Relaxed structures from a DFT study of these cases:
- an O vacancy with 2 N in place of 2 O beside it near the interface of amorphous HfO2 on amorphous In2O3
- an O vacancy near the interface of amorphous HfO2 on amorphous In2O3

They can include metastable forms and reference structures, such as a clean host or a free molecule. Learned potentials proposed many of the starting structures, and made any amorphous part.

A periodic cell (Hf40In52N2O155, charge +1, net moment 1 μB), relaxed in HSE06:
249
Lattice="11 0 0 0 11 0 0 0 26.2338" pbc="T T T"
O 10.863 9.491 0.012
Hf 7.697 8.127 0.249
Hf 5.526 5.515 0.33
O 9.503 7.192 0.318
O 5.778 9.466 0.266
O 10.965 4.509 0.366
O 3.83 6.455 0.544
In 9.805 0.222 0.646
O 1.02 0.841 0.564
In 1.758 5.648 0.586
O 7.71 0.836 0.727
O 2.682 3.652 0.985
O 2.742 9.697 1.108
In 5.705 0.347 1.391
In 0.72 2.88 1.413
In 4.255 8.307 1.389
O 3.763 1.284 1.604
O 6.439 7.16 1.616
O 8.618 9.348 1.694
O 9.851 1.949 1.949
In 10.704 8.316 1.908
In 7.908 2.884 2.045
O 5.588 4.606 2.094
O 1.463 7.191 2.062
In 2.081 0.151 2.463
O 6.114 2.006 2.643
In 4.214 3.078 2.68
O 0.955 4.696 2.864
O 8.275 4.772 2.916
O 0.217 10.117 3.055
O 5.594 10.231 3.242
O 1.293 1.934 3.293
In 6.55 5.932 3.418
O 4.189 7.606 3.379
In 7.435 9.271 3.35
In 10.135 5.325 3.582
O 10.037 7.42 3.733
In 2.366 6.479 3.757
In 10.227 1.535 3.998
O 3.497 4.533 4.114
O 8.212 2.153 4.175
O 7.155 7.605 4.429
O 2.624 10.615 4.53
In 6.308 1.006 4.621
In 1.622 3.594 4.596
O 4.343 2.058 4.662
O 10.467 3.492 4.888
In 4.183 9.108 4.86
O 7.878 10.527 4.924
In 0.748 9.612 5.035
O 2.209 8.084 5.26
O 6.402 5.031 5.403
O 1.343 5.606 5.499
In 8.212 3.649 5.636
In 8.921 7.538 5.577
O 10.642 0.484 5.707
O 9.206 5.518 5.66
In 4.772 3.754 5.827
O 5.033 10.708 6.148
In 3.188 0.907 6.159
O 6.648 2.408 6.322
O 1.785 2.551 6.399
O 10.3 8.901 6.443
O 4.582 7.972 6.67
In 8.928 10.547 6.689
In 10.838 4.87 6.802
In 2.623 6.769 6.926
O 7.58 7.875 7.136
O 4.137 5.261 7.162
In 5.969 6.386 7.171
In 0.292 1.595 7.534
O 4.169 2.39 7.492
O 9.686 3.195 7.545
O 1.84 10.928 7.634
In 5.636 9.403 7.933
In 5.97 1.437 8.021
O 1.513 5.018 8.09
O 7.35 10.784 8.076
O 10.071 0.113 8.405
O 9.826 6.063 8.432
O 1.51 7.702 8.4
In 2.929 3.642 8.588
O 7.172 5.163 8.588
In 0.407 9.42 8.57
O 4.639 10.966 9.018
In 8.179 7.3 9.064
O 5.972 7.706 9.123
O 1.467 2.166 9.347
In 8.988 4.17 9.301
In 2.663 0.384 9.638
In 0.626 6.17 9.555
O 9.617 8.831 9.691
O 6.401 2.278 9.84
O 4.069 4.444 10.053
In 8.568 10.773 10.075
In 6.072 4.361 10.213
O 10.7 4.469 10.398
O 1.437 9.916 10.42
O 6.636 9.998 10.736
O 9.4 1.636 10.753
In 5.508 0.74 11.039
In 0.3 2.633 11.12
O 7.957 4.23 11.198
O 7.986 7.239 11.174
In 5.801 7.993 11.235
O 3.687 7.435 11.306
O 3.544 1.21 11.362
O 0.615 7.015 11.416
O 1.983 4.245 11.841
O 5.851 5.846 11.767
In 9.76 8.182 11.768
In 3.763 5.424 11.948
In 2.06 8.55 11.872
O 8.928 10.115 12.203
In 8.291 2.517 12.36
O 6.737 1.127 12.637
O 0.913 1.458 12.783
In 0.33 5.27 12.779
In 7.758 5.745 12.768
O 10.234 3.533 12.918
In 2.898 2.496 12.973
O 4.555 3.715 13.126
O 0.245 8.993 13.185
O 9.607 6.662 13.322
O 5.912 8.726 13.274
In 10.473 10.937 13.306
O 3.128 9.046 13.585
In 7.228 10.312 13.57
O 9.191 1.477 14.036
O 7.294 3.658 14.045
O 4.073 6.102 14.185
O 1.559 3.839 14.373
O 3.533 1.118 14.479
O 0.96 6.391 14.466
O 6.849 6.181 14.618
Hf 0.059 2.568 14.709
Hf 5.462 4.453 14.754
Hf 4.59 8.132 14.762
In 2.215 10.413 14.788
Hf 10.54 7.793 14.929
O 8.966 9.193 14.951
O 0.484 0.451 15.153
N 6.835 0.3 15.529
Hf 7.869 2.262 15.544
Hf 2.477 5.49 15.482
O 9.72 3.782 15.612
O 1.08 8.782 15.761
Hf 4.811 0.831 15.938
O 3.654 3.904 15.922
O 3.914 9.862 15.998
O 5.882 2.773 16.13
O 6.085 8.434 16.123
O 9.381 6.61 16.336
O 3.341 7.235 16.279
N 9.381 1.136 16.48
Hf 7.234 6.931 16.482
O 1.02 2.422 16.597
Hf 8.396 10.242 16.614
O 5.753 5.475 16.685
Hf 9.422 4.742 17.279
O 8.013 3.271 17.422
O 1.791 5.084 17.353
Hf 2.32 8.544 17.354
Hf 0.231 0.727 17.465
O 10.242 9.853 17.476
O 3.803 1.229 17.601
Hf 2.625 3.146 17.607
O 1.816 10.466 17.764
O 8.039 8.564 17.914
Hf 6.244 4.073 17.951
O 0.777 7.455 18.137
O 7.68 5.669 18.235
O 7.825 0.051 18.543
O 4.439 3.495 18.554
O 10.658 4.418 18.756
Hf 10.119 8.45 18.924
O 10.128 1.515 19.034
O 1.564 1.639 18.973
O 3.272 9.013 19.189
Hf 6.576 9.646 19.179
Hf 3.006 0.156 19.324
Hf 1.262 5.777 19.349
O 5.883 7.787 19.386
O 2.156 3.865 19.613
O 3.19 6.209 19.615
O 5.059 10.812 19.766
O 9.073 7.092 19.955
Hf 0.264 2.899 20.111
O 6.172 4.459 20.083
Hf 8.881 0.634 20.345
Hf 7.165 6.362 20.253
O 10.288 9.885 20.26
Hf 4.115 3.677 20.515
Hf 4.03 7.635 20.533
O 0.466 7.496 20.581
O 7.18 1.786 20.7
O 3.704 1.686 20.781
O 7.234 10.102 20.979
O 0.313 4.906 21.146
O 1.91 10.712 21.148
O 9.592 2.436 21.3
O 8.445 5.095 21.356
Hf 5.598 0.798 21.545
O 5.482 6.639 21.53
Hf 0.847 9.104 21.782
Hf 7.424 3.486 21.883
Hf 9.91 6.502 21.864
O 1.107 2.448 21.96
O 3.204 4.696 21.976
O 7.814 7.541 22.043
O 2.752 8.051 22.037
O 5.351 2.844 22.17
O 9.244 0.121 22.333
O 10.009 8.502 22.672
O 4.227 10.874 22.689
Hf 2.469 1.048 22.783
Hf 8.056 9.525 22.884
Hf 1.327 4.413 22.99
O 0.691 6.442 23.137
Hf 10.21 1.725 23.248
O 6.437 4.772 23.224
Hf 6.45 6.801 23.404
O 6.735 0.308 23.453
O 8.228 2.752 23.528
Hf 4.414 4.378 23.637
O 6.138 8.83 23.611
O 0.801 0.522 23.732
O 2.981 2.792 23.804
O 1.145 8.99 23.847
O 9.28 6.229 23.946
O 10.763 3.595 23.95
O 4.536 6.42 23.995
Hf 2.586 7.275 24.019
O 2.487 5.191 24.485
Hf 4.998 10.28 24.523
Hf 10.445 7.848 24.726
O 3.119 0.432 24.842
O 8.54 8.973 24.801
O 3.487 8.906 24.919
O 9.359 1.054 25
Hf 7.436 1.719 25.105
In 9.408 4.624 25.269
O 6.875 6.548 25.422
O 4.956 3.878 25.529
O 5.475 1.098 25.569
O 1.232 7.283 25.598
Hf 1.761 10.103 25.556
In 3.532 2.231 25.877
O 7.865 3.514 26.17

A periodic cell (Hf40In52N2O155, charge +1, net moment 1 μB), relaxed in HSE06:
249
Lattice="11 0 0 0 11 0 0 0 26.2338" pbc="T T T"
O 10.895 9.484 0.032
Hf 7.7 8.15 0.241
Hf 5.44 5.582 0.252
O 9.512 7.212 0.33
O 5.824 9.494 0.252
O 10.947 4.489 0.377
O 3.74 6.53 0.507
In 9.819 0.221 0.597
O 1.051 0.838 0.553
O 7.737 0.821 0.699
In 1.691 5.66 0.777
O 2.679 3.663 0.992
O 2.779 9.718 1.155
In 5.728 0.372 1.369
In 0.73 2.858 1.387
In 4.297 8.328 1.439
O 3.78 1.3 1.59
O 6.364 7.228 1.598
O 8.625 9.338 1.713
O 9.873 1.929 1.908
In 7.942 2.891 2.002
O 5.516 4.689 2.037
In 10.679 8.36 1.955
O 1.46 7.29 2.15
In 2.114 0.175 2.493
O 6.119 2.064 2.587
In 4.209 3.118 2.66
O 0.967 4.773 2.849
O 8.264 4.793 2.858
O 0.205 10.188 3.092
O 5.622 10.263 3.229
O 1.319 1.969 3.276
In 6.537 5.94 3.385
O 4.18 7.627 3.43
In 7.444 9.267 3.378
In 10.112 5.34 3.584
In 2.345 6.526 3.839
O 10.045 7.442 3.777
In 10.246 1.497 3.956
O 8.222 2.13 4.116
O 3.477 4.547 4.133
O 7.187 7.582 4.428
O 2.635 10.623 4.544
In 6.32 1.029 4.57
O 4.362 2.064 4.638
In 1.586 3.631 4.608
O 10.448 3.477 4.799
In 4.178 9.114 4.91
O 7.867 10.533 4.948
In 0.751 9.636 5.063
O 2.204 8.109 5.343
O 6.399 5.033 5.384
O 1.314 5.612 5.546
In 8.254 3.613 5.605
O 9.196 5.493 5.629
In 8.944 7.523 5.637
O 10.651 0.512 5.713
In 4.765 3.774 5.807
In 3.194 0.935 6.153
O 5.035 10.721 6.177
O 6.667 2.404 6.275
O 1.795 2.57 6.392
O 10.309 8.936 6.463
O 4.599 7.97 6.691
In 8.944 10.573 6.691
In 10.785 4.934 6.9
In 2.619 6.776 7.008
In 6.004 6.381 7.148
O 4.164 5.265 7.2
O 7.569 7.879 7.156
In 0.312 1.619 7.534
O 4.179 2.415 7.477
O 9.654 3.174 7.487
O 1.855 10.955 7.645
In 5.666 9.399 7.931
In 5.973 1.44 7.958
O 1.533 5.059 8.134
O 7.369 10.797 8.098
O 9.959 6.356 8.242
O 10.087 0.144 8.418
O 1.597 7.743 8.52
In 2.949 3.675 8.587
O 7.269 5.168 8.626
In 0.402 9.406 8.592
O 4.681 0.01 9.038
In 8.236 7.226 9.077
O 5.992 7.718 9.138
O 1.479 2.21 9.359
In 8.789 3.659 9.401
In 2.667 0.418 9.639
In 0.558 6.191 9.585
O 6.543 2.4 9.707
O 9.623 8.851 9.705
In 8.593 10.812 10.037
O 4.062 4.383 10.129
In 6.063 4.492 10.223
O 10.525 4.461 10.184
O 1.432 9.974 10.446
O 9.31 1.867 10.622
O 6.642 10.064 10.849
In 5.555 0.864 10.966
In 0.326 2.815 11.124
O 7.983 7.319 11.19
In 5.756 8.047 11.209
O 3.58 1.281 11.333
O 7.867 4.298 11.331
O 3.645 7.452 11.259
O 0.571 7.036 11.465
O 1.877 4.355 11.848
O 5.804 5.937 11.775
In 9.759 8.252 11.817
In 2.052 8.578 11.858
In 3.724 5.466 11.974
O 9.026 10.26 12.075
In 8.296 2.621 12.464
O 6.764 1.216 12.573
O 0.891 1.545 12.777
In 7.713 5.905 12.784
In 2.897 2.511 12.947
O 10.237 3.638 12.931
In 0.285 5.416 12.949
O 4.527 3.742 13.135
O 5.94 8.684 13.26
O 0.29 9.048 13.253
O 9.569 6.775 13.406
In 7.214 10.336 13.389
In 10.455 10.957 13.377
O 3.209 9.046 13.548
O 9.223 1.53 14.06
O 7.251 3.578 14.201
O 4.015 6.121 14.176
O 1.565 3.905 14.389
O 3.532 1.121 14.46
O 6.745 6.157 14.644
Hf 0.092 2.609 14.68
O 0.844 6.43 14.712
Hf 4.63 8.131 14.75
O 8.884 9.334 14.652
In 2.257 10.411 14.729
Hf 5.441 4.398 14.8
Hf 10.523 8.007 15.111
O 0.529 0.489 15.175
N 6.77 0.281 15.409
Hf 2.479 5.521 15.533
Hf 7.861 2.16 15.626
O 9.718 3.687 15.671
O 1.29 8.818 15.716
Hf 4.793 0.816 15.938
O 3.64 3.878 15.937
O 3.936 9.836 16.023
O 6.24 8.502 16.074
O 5.858 2.694 16.228
O 3.462 7.2 16.343
O 9.259 6.556 16.365
N 9.304 0.851 16.533
Hf 7.182 6.849 16.539
Hf 8.178 10.044 16.482
O 0.971 2.421 16.633
O 5.731 5.392 16.736
O 10.096 9.213 16.881
Hf 9.4 4.699 17.302
Hf 0.217 0.737 17.427
O 1.845 5.054 17.399
Hf 2.389 8.526 17.37
O 8.016 3.204 17.478
O 3.677 1.141 17.583
Hf 2.626 3.115 17.631
O 1.595 10.337 17.944
Hf 6.241 3.987 18.005
O 7.94 8.481 17.972
O 0.837 7.404 18.086
O 7.657 5.597 18.276
O 7.661 0.022 18.392
O 4.44 3.372 18.588
Hf 10.046 8.356 18.73
O 10.676 4.446 18.755
O 10.075 1.612 18.932
O 1.523 1.617 18.99
O 3.311 8.976 19.226
Hf 6.514 9.628 19.187
Hf 2.941 0.117 19.366
Hf 1.291 5.776 19.352
O 5.862 7.738 19.411
O 2.157 3.838 19.631
O 3.23 6.161 19.654
O 9.989 9.98 19.742
O 5.006 10.815 19.767
O 9.144 7 19.906
Hf 0.241 2.908 20.096
O 6.151 4.447 20.11
Hf 8.828 0.655 20.195
Hf 7.198 6.341 20.251
Hf 4.102 3.623 20.539
O 7.12 1.791 20.617
O 0.521 7.517 20.576
Hf 4.078 7.575 20.575
O 3.639 1.639 20.835
O 7.175 10.118 20.967
O 9.55 2.457 21.237
O 0.328 4.912 21.152
O 1.864 10.612 21.175
O 8.44 5.103 21.387
Hf 5.598 0.755 21.543
O 5.541 6.618 21.595
Hf 7.434 3.456 21.846
Hf 9.946 6.519 21.841
Hf 1.044 8.941 21.92
O 1.073 2.415 21.953
O 3.229 4.679 21.982
O 7.882 7.574 22.003
O 9.284 0.099 22.167
O 5.353 2.807 22.173
O 2.862 7.959 22.167
O 10.098 8.525 22.653
O 4.225 10.825 22.69
Hf 2.47 1.027 22.793
Hf 8.103 9.537 22.847
Hf 1.342 4.406 22.992
Hf 10.212 1.692 23.173
O 6.481 4.723 23.237
O 0.711 6.455 23.154
O 6.764 0.267 23.415
Hf 6.584 6.754 23.425
O 8.242 2.686 23.472
Hf 4.454 4.347 23.632
O 6.185 8.78 23.623
O 0.799 0.486 23.72
O 2.985 2.767 23.795
O 10.761 3.572 23.924
O 9.253 6.241 23.925
O 1.226 8.926 23.962
O 4.665 6.354 24.15
Hf 2.664 7.208 24.197
O 2.541 5.149 24.455
Hf 5.036 10.242 24.518
O 3.139 0.42 24.838
Hf 10.467 7.829 24.754
O 8.569 8.96 24.776
O 9.362 0.971 24.92
O 3.544 8.889 25.004
Hf 7.458 1.692 25.072
In 9.425 4.614 25.241
O 5.498 1.085 25.528
O 4.961 3.858 25.538
O 6.948 6.516 25.461
Hf 1.805 10.12 25.613
O 1.204 7.17 25.654
In 3.544 2.232 25.871
O 7.923 3.458 26.119

A periodic cell (Hf40In52N2O155), relaxed in HSE06:
249
Lattice="11 0 0 0 11 0 0 0 26.2338" pbc="T T T"
O 10.867 9.486 0.025
Hf 5.517 5.513 0.345
O 9.502 7.189 0.329
Hf 7.694 8.128 0.258
O 5.781 9.461 0.269
O 10.974 4.508 0.369
In 9.814 0.217 0.641
O 1.036 0.835 0.561
In 1.755 5.658 0.613
O 3.827 6.46 0.567
O 7.716 0.822 0.729
O 2.691 3.65 0.995
O 2.756 9.687 1.115
In 5.712 0.337 1.396
In 0.73 2.88 1.418
In 4.273 8.305 1.428
O 3.767 1.273 1.607
O 6.436 7.17 1.641
O 8.62 9.332 1.713
O 9.866 1.94 1.933
In 10.693 8.311 1.929
In 7.917 2.87 2.042
O 5.58 4.612 2.111
O 1.463 7.203 2.09
In 2.092 0.144 2.464
O 6.109 2.008 2.632
In 4.203 3.076 2.685
O 0.963 4.704 2.862
O 8.292 4.769 2.881
O 0.217 10.124 3.06
O 5.615 10.212 3.242
O 1.311 1.931 3.288
In 6.582 5.914 3.432
O 4.181 7.606 3.412
In 7.451 9.232 3.381
In 10.139 5.319 3.6
In 2.354 6.474 3.791
O 10.056 7.423 3.774
In 10.241 1.504 3.977
O 8.217 2.117 4.144
O 3.483 4.529 4.132
O 7.197 7.57 4.468
O 2.635 10.588 4.527
In 6.304 0.986 4.6
O 4.335 2.048 4.649
In 1.6 3.597 4.613
O 10.461 3.457 4.849
In 4.191 9.091 4.905
O 7.882 10.515 4.929
In 0.758 9.592 5.035
O 2.216 8.065 5.306
O 6.402 5.009 5.404
O 1.302 5.59 5.519
In 8.233 3.593 5.628
O 9.188 5.467 5.626
O 10.656 0.465 5.694
In 8.96 7.492 5.66
In 4.765 3.745 5.819
In 3.188 0.894 6.148
O 5.045 10.722 6.159
O 6.639 2.387 6.282
O 1.788 2.526 6.388
O 10.326 8.903 6.456
O 4.611 7.974 6.699
In 8.946 10.535 6.678
In 10.784 4.868 6.874
In 2.61 6.74 6.97
O 4.156 5.252 7.175
In 5.99 6.364 7.16
O 7.578 7.86 7.177
In 0.31 1.562 7.519
O 4.165 2.387 7.482
O 9.63 3.109 7.457
O 1.849 10.906 7.627
In 5.949 1.39 7.953
In 5.694 9.347 7.996
O 1.533 5.008 8.094
O 7.364 10.772 8.056
O 9.966 6.325 8.203
O 10.086 0.089 8.405
O 1.601 7.696 8.493
In 2.933 3.628 8.598
O 7.274 5.101 8.583
In 0.403 9.358 8.57
O 4.647 10.958 9.007
In 8.236 7.145 9.072
O 5.981 7.605 9.146
O 1.471 2.158 9.333
In 8.777 3.572 9.357
In 0.561 6.133 9.544
In 2.653 0.372 9.632
O 6.516 2.332 9.714
O 9.613 8.812 9.697
In 8.573 10.743 10.037
O 4.074 4.402 10.082
O 10.532 4.379 10.094
In 6.069 4.452 10.195
O 1.426 9.918 10.425
O 9.288 1.772 10.582
O 6.627 9.971 10.648
In 5.544 0.752 10.961
In 0.308 2.76 11.094
O 7.884 4.222 11.248
O 7.999 7.216 11.185
In 5.816 7.989 11.244
O 3.585 1.251 11.305
O 3.682 7.434 11.307
O 0.58 6.975 11.413
O 1.914 4.302 11.764
O 5.838 5.873 11.793
In 9.75 8.197 11.77
In 2.043 8.532 11.856
In 3.748 5.433 11.954
O 8.943 10.174 12.155
In 8.245 2.537 12.384
O 6.729 1.101 12.58
O 0.9 1.517 12.702
In 7.766 5.742 12.798
In 2.893 2.491 12.935
O 10.23 3.616 12.861
In 0.351 5.328 12.873
O 4.514 3.747 13.13
O 0.242 8.992 13.158
O 5.932 8.751 13.274
In 10.482 10.94 13.326
O 9.601 6.702 13.361
O 3.135 9.035 13.564
In 7.254 10.331 13.598
O 9.214 1.541 13.934
O 7.28 3.666 14.06
O 4.076 6.119 14.203
O 1.554 3.883 14.336
O 3.579 1.145 14.437
O 0.959 6.434 14.539
O 6.85 6.197 14.639
Hf 0.058 2.581 14.681
Hf 5.47 4.455 14.769
Hf 4.598 8.147 14.765
In 2.267 10.43 14.764
Hf 10.514 7.847 14.95
O 8.983 9.271 14.909
O 0.573 0.497 15.064
N 6.84 0.332 15.524
Hf 2.494 5.51 15.507
Hf 7.95 2.251 15.596
O 9.729 3.805 15.605
O 1.074 8.833 15.742
Hf 4.83 0.876 15.925
O 3.649 3.9 15.922
O 3.941 9.899 15.972
O 6.061 8.44 16.148
O 5.908 2.794 16.163
O 9.37 6.646 16.347
O 3.324 7.274 16.285
N 9.393 1.108 16.448
Hf 7.225 6.958 16.513
O 1.01 2.452 16.569
Hf 8.444 10.365 16.628
O 5.738 5.491 16.692
Hf 9.428 4.77 17.279
Hf 0.16 0.763 17.427
O 8.028 3.329 17.447
O 1.805 5.098 17.373
Hf 2.273 8.574 17.351
O 10.266 9.845 17.485
O 3.804 1.252 17.593
Hf 2.611 3.143 17.616
O 1.808 10.504 17.738
O 8.044 8.566 17.948
Hf 6.239 4.091 17.953
O 0.755 7.46 18.137
O 7.666 5.698 18.249
O 7.832 0.053 18.591
O 4.428 3.519 18.561
O 10.658 4.426 18.761
Hf 10.087 8.452 18.925
O 1.57 1.675 18.955
O 10.159 1.498 19.094
O 3.237 9.021 19.188
Hf 6.574 9.642 19.168
Hf 2.987 0.171 19.296
Hf 1.258 5.788 19.36
O 5.869 7.785 19.393
O 2.149 3.88 19.633
O 3.186 6.214 19.639
O 5.046 10.814 19.744
O 9.076 7.071 19.975
Hf 0.265 2.906 20.123
O 6.168 4.465 20.097
Hf 7.158 6.365 20.264
O 10.258 9.869 20.281
Hf 8.878 0.634 20.359
Hf 4.109 3.686 20.521
Hf 4.022 7.654 20.534
O 0.468 7.497 20.593
O 7.173 1.786 20.711
O 3.701 1.69 20.778
O 7.194 10.098 20.996
O 1.895 10.722 21.145
O 0.304 4.913 21.163
O 9.578 2.453 21.322
O 8.431 5.098 21.378
Hf 5.585 0.79 21.524
O 5.472 6.653 21.545
Hf 0.836 9.11 21.784
Hf 7.418 3.482 21.891
Hf 9.906 6.5 21.874
O 1.104 2.453 21.97
O 3.199 4.696 21.992
O 2.747 8.058 22.047
O 7.809 7.544 22.055
O 5.343 2.843 22.176
O 9.235 0.12 22.348
O 10.005 8.499 22.686
O 4.228 10.872 22.688
Hf 2.465 1.044 22.782
Hf 8.046 9.524 22.891
Hf 1.323 4.415 23.003
O 6.429 4.769 23.238
O 0.685 6.441 23.157
Hf 10.207 1.728 23.25
Hf 6.445 6.796 23.413
O 6.736 0.3 23.472
O 8.22 2.751 23.541
Hf 4.41 4.372 23.648
O 6.136 8.824 23.629
O 0.797 0.52 23.726
O 2.978 2.786 23.816
O 1.14 8.988 23.855
O 10.759 3.593 23.963
O 9.273 6.228 23.96
O 4.533 6.415 24.012
Hf 2.583 7.273 24.024
O 2.483 5.189 24.497
Hf 4.998 10.28 24.526
Hf 10.444 7.845 24.735
O 3.117 0.423 24.842
O 8.539 8.973 24.813
O 3.488 8.902 24.917
O 9.362 1.052 25.003
Hf 7.435 1.706 25.106
In 9.405 4.621 25.282
O 6.868 6.547 25.44
O 4.951 3.878 25.544
O 5.472 1.096 25.578
O 1.237 7.289 25.613
Hf 1.769 10.089 25.566
In 3.53 2.221 25.884
O 7.866 3.504 26.174

A periodic cell (Hf40In52N2O155, charge +4), relaxed in HSE06:
249
Lattice="11 0 0 0 11 0 0 0 26.2338" pbc="T T T"
O 10.924 9.488 0.038
Hf 5.3 5.523 0.075
O 10.903 4.434 0.262
Hf 7.756 8.287 0.28
O 5.853 9.565 0.278
O 9.521 7.272 0.381
In 9.764 0.206 0.542
O 3.694 6.627 0.471
O 1.064 0.814 0.554
O 7.69 0.884 0.626
In 1.539 5.619 0.874
O 2.632 3.681 0.951
O 2.76 9.649 1.289
In 5.717 0.434 1.354
In 0.666 2.814 1.357
In 4.419 8.386 1.421
O 3.748 1.308 1.532
O 8.698 9.54 1.709
O 9.872 1.863 1.869
In 7.967 2.844 1.887
O 5.457 4.853 1.939
O 6.622 7.667 1.959
In 10.64 8.464 1.99
O 1.194 7.115 2.355
In 2.153 0.2 2.538
O 6.081 2.176 2.501
In 4.191 3.175 2.555
O 0.747 4.559 2.761
O 8.245 4.7 3.033
O 0.276 10.172 3.18
O 1.244 1.908 3.309
In 6.543 6.044 3.277
O 5.66 10.302 3.281
O 4.241 7.652 3.399
In 7.469 9.14 3.401
In 10.15 5.505 3.595
O 9.62 7.54 3.647
In 2.475 6.559 3.839
O 8.214 1.973 3.924
In 10.207 1.349 3.959
O 3.343 4.581 4.017
In 6.36 1.013 4.508
O 4.299 2.101 4.505
In 1.485 3.597 4.546
O 2.739 10.614 4.572
O 6.967 7.555 4.758
O 10.324 3.402 4.921
In 4.309 9.188 4.87
O 7.979 10.452 4.93
In 8.12 3.738 5.08
O 6.26 5.038 5.122
In 0.885 9.65 5.133
O 2.336 8.067 5.345
O 1.083 5.614 5.399
In 4.679 3.811 5.648
O 9.14 5.559 5.631
In 8.948 7.597 5.662
O 10.68 0.427 5.764
O 6.684 2.564 6.033
In 3.259 1.012 6.1
O 5.189 10.967 6.205
O 1.808 2.598 6.373
O 10.524 8.798 6.469
In 5.914 6.589 6.551
O 4.786 8.288 6.722
In 8.988 10.404 6.748
In 10.654 4.668 6.807
O 4.059 5.399 6.946
In 2.38 6.64 6.909
O 7.864 8.494 7.23
O 4.243 2.55 7.342
In 0.376 1.486 7.526
O 1.983 10.912 7.595
In 6.099 1.678 7.783
O 9.894 2.959 7.76
In 5.846 9.69 7.883
O 7.514 0.148 8.146
O 1.381 4.991 8.098
O 6.756 5.991 8.338
In 2.907 3.677 8.434
O 9.575 5.69 8.479
O 1.651 7.625 8.502
O 10.176 10.946 8.512
In 0.571 9.351 8.562
In 8.184 7.422 9.021
O 4.878 0.402 9.123
O 1.625 2.122 9.281
O 6.785 2.773 9.405
In 9.148 3.814 9.497
In 0.374 6.261 9.512
In 2.84 0.347 9.604
O 10.102 8.174 9.577
O 6.451 8.777 9.59
In 6.157 4.738 9.807
In 8.598 0.276 9.97
O 4.251 3.927 10.043
O 1.637 9.882 10.378
O 9.6 1.984 10.665
O 10.776 4.515 10.666
In 5.304 1.861 10.82
In 0.644 2.644 11.041
O 3.672 7.176 11.084
O 7.938 4.279 11.184
O 8.005 7.325 11.152
In 5.652 7.879 11.205
O 3.468 1.24 11.428
O 0.729 6.929 11.471
O 7.013 0.918 11.572
O 5.839 5.811 11.568
In 9.886 8.142 11.674
In 2.172 8.42 11.741
O 9.097 10.119 11.676
O 2.044 4.067 11.942
In 3.816 5.202 11.875
In 8.392 2.587 12.37
In 7.807 5.839 12.579
In 0.293 5.215 12.738
O 0.777 1.448 12.81
O 4.697 3.436 12.902
In 7.359 10.333 13.024
O 5.977 8.769 13.066
In 2.926 2.352 13.15
O 0.413 9.04 13.17
O 10.084 3.564 13.312
O 9.648 6.691 13.282
In 10.398 10.824 13.317
O 3.216 8.761 13.487
O 8.746 1.005 13.734
O 7.225 3.145 14.054
O 4.117 5.914 14.083
O 1.64 3.702 14.434
O 6.888 5.715 14.373
O 9.03 9.312 14.355
O 3.445 0.876 14.53
O 0.929 6.29 14.463
Hf 0.164 2.455 14.62
Hf 5.454 4.16 14.68
Hf 4.707 7.97 14.7
In 2.242 10.128 14.705
Hf 10.653 7.835 14.819
O 6.805 10.9 15.114
O 0.579 0.423 15.222
Hf 7.608 1.81 15.465
Hf 2.512 5.498 15.466
O 5.647 2.368 15.769
O 6.535 7.997 15.766
O 1.174 8.69 15.835
O 4.144 9.636 15.77
O 9.576 2.013 15.94
O 3.629 3.87 15.923
Hf 4.721 0.574 16.072
O 9.204 4.977 16.086
Hf 7.972 9.409 16.122
Hf 7.642 6.218 16.235
O 3.418 7.203 16.218
O 9.229 7.682 16.357
O 5.894 5.099 16.508
O 0.681 2.682 16.734
O 9.623 10.26 17.049
Hf 9.688 3.558 17.313
O 1.808 5.169 17.322
Hf 0.111 0.613 17.365
O 3.444 1.186 17.428
O 7.735 2.931 17.388
N 6.518 0.355 17.541
Hf 2.563 3.216 17.584
Hf 2.378 8.329 17.587
O 1.462 10.222 17.991
Hf 6.284 4.048 18.107
O 7.67 8.773 18.142
O 0.527 7.536 18.187
O 7.482 5.728 18.293
N 7.25 0.32 18.505
O 4.448 3.334 18.521
O 3.833 9.394 18.544
Hf 9.743 8.574 18.558
O 9.937 1.785 18.714
O 10.632 4.447 18.826
O 1.439 1.646 18.933
Hf 5.954 9.607 19.049
Hf 2.909 0.163 19.285
O 2.88 6.888 19.315
Hf 1.065 5.934 19.359
O 2.192 4 19.568
O 9.916 10.125 19.708
O 4.921 0.148 19.84
O 5.609 7.766 19.822
O 9.176 7.177 19.883
Hf 0.28 2.95 20.082
O 6.063 4.538 20.119
Hf 8.752 0.726 20.187
Hf 7.216 6.493 20.222
Hf 4.068 3.562 20.462
O 7.101 1.94 20.643
O 3.442 1.729 20.868
O 0.588 7.523 20.859
Hf 4.019 7.027 20.995
O 7.001 10.211 20.963
O 2.042 10.471 21.028
O 9.629 2.389 21.143
O 0.332 4.963 21.172
O 8.403 5.202 21.375
Hf 5.688 0.754 21.573
O 3.435 5.09 21.67
O 5.721 6.403 21.829
O 1.051 2.498 21.949
Hf 7.341 3.605 21.888
Hf 9.911 6.653 21.874
O 7.905 7.664 22.003
O 9.152 0.141 22.125
Hf 1.063 9.065 22.077
O 5.296 2.929 22.151
O 2.913 7.924 22.367
Hf 2.477 1.056 22.672
O 4.25 10.908 22.718
O 10.105 8.609 22.752
Hf 8.051 9.575 22.817
Hf 1.215 4.429 23
Hf 10.199 1.646 23.069
O 0.717 0.23 23.188
O 8.235 2.641 23.358
O 0.394 6.343 23.385
O 6.776 0.26 23.467
Hf 4.46 4.415 23.512
O 6.567 4.669 23.496
O 2.945 2.873 23.611
Hf 6.787 6.736 23.564
O 6.201 8.755 23.688
O 10.697 3.54 23.889
O 8.961 6.311 23.975
O 1.289 8.859 24.105
O 2.596 5.22 24.248
O 4.762 6.348 24.274
Hf 2.755 7.251 24.436
Hf 5.066 10.26 24.492
O 2.938 0.489 24.76
Hf 10.464 7.829 24.806
O 8.576 9.021 24.799
O 9.384 1.009 24.876
Hf 7.438 1.708 24.997
O 3.613 8.97 25.149
In 9.365 4.61 25.161
O 4.844 3.815 25.423
O 5.437 1.105 25.476
O 6.869 6.624 25.713
In 3.473 2.229 25.788
O 1.218 7.145 25.773
Hf 1.848 10.103 25.753
O 7.867 3.489 26.064
